DFT results

Within r2SCAN, monoclinic Sr2LuPaO6 in P2_1/c is found to have a density of 7.51 g/cm³, an energy above competing phases of 64 meV/atom and a cohesive energy of 6.72 eV/atom. Within r2SCAN, cubic Fe2PdSi in F-43m is found to have a density of 8.15 g/cm³, an energy above competing phases of 139 meV/atom, a cohesive energy of 4.75 eV/atom and a states at Fermi level of 0.35 per eV per atom. Within PBE, tetragonal Lu2Pd2Pb in P4/mbm is found to have a density of 11.67 g/cm³, an energy above competing phases of -39 meV/atom, a cohesive energy of 4.54 eV/atom and a states at Fermi level of 0.53 per eV per atom. Within HSE06, monoclinic NaCuS2 in C2/m is found to have a density of 2.95 g/cm³ and an energy above competing phases of 95 meV/atom. Within r2SCAN+U, monoclinic V8O9 in Cm is found to have a density of 5.27 g/cm³ and an energy above competing phases of 30 meV/atom. Within PBE, rhombohedral FeHf(BO3)2 in R-3 is found to have a density of 5.68 g/cm³, an energy above competing phases of 62 meV/atom and a cohesive energy of 6.64 eV/atom. Within r2SCAN, tetragonal K2YCuSb2 in P-4m2 is found to have a density of 4.11 g/cm³, an energy above competing phases of 64 meV/atom and a cohesive energy of 3.16 eV/atom. Experimentally, Pd (Fm-3m) has a cohesive energy of 3.92 eV per atom (atomisation enthalpy). Experimentally, Pd (cubic, Fm-3m) has a density of 12.02 g/cm³ (293 K). Within PBE, face-centered cubic Pd (no spin) is found to have a density of 11.53 g/cm³, a cohesive energy of 3.71 eV/atom and a states at Fermi level of 2.57 per eV per atom. Within r2SCAN, tetragonal TbPd3Au4 in P4_222 is found to have a density of 15.13 g/cm³ and a states at Fermi level of 0.291 per eV per atom. orthorhombic CoBrCl in Pmn2_1 was studied in r2SCAN+U, where its density equals 4.31 g/cm³ and its energy above competing phases equals 69 meV/atom. tetragonal ScSn2 in I4_1/amd was studied in r2SCAN, where its density equals 6.64 g/cm³, its energy above competing phases equals -10 meV/atom, its cohesive energy equals 3.99 eV/atom and its states at Fermi level equals 0.47 per eV per atom. cubic Li2AuBi in F-43m was studied in r2SCAN+rVV10, where its density equals 9.25 g/cm³, its energy above competing phases equals 24 meV/atom, its cohesive energy equals 2.85 eV/atom and its states at Fermi level equals 0.10 per eV per atom.